Calculated properties

- La3Cu4In2 [C2/m]: r2SCAN meta-GGA electrons per atom (filled shells, In 5s) 1.2, band centre from the Fermi level (filled shells, In 5s) -5.82 eV, electrons per atom (filled shells, In 5p) 2.5, band centre from the Fermi level (filled shells, In 5p) -2.04 eV